## orthorhombic ScRhGe in Pnma
r2SCAN results
net magnetic moment: 0.00 μB/atom

## orthorhombic Sr<sub>2</sub>OSe in Pmmn
HSE06 results
net magnetic moment: 0.00 μB/atom

## Na3VO4 in I-42m
r2SCAN results
net magnetic moment: 0.00 μB/atom

## hexagonal CsPd<sub>2</sub>Sb in P6<sub>3</sub>/mmc
r²SCAN+rVV10 results
net magnetic moment: 0.00 μB/atom

## 4H-silicon carbide
HSE06 results
net magnetic moment: 0.00 μB/atom

## SrMg2As2 in P-3m1
r2SCAN results
net magnetic moment: 0.00 μB/atom

## tetragonal LaLu(PO<sub>4</sub>)<sub>2</sub> in I-4m2
HSE06 results
net magnetic moment: 0.00 μB/atom

## tetragonal NiCd in P4/mmm
r2SCAN results
net magnetic moment: 0.00 μB/atom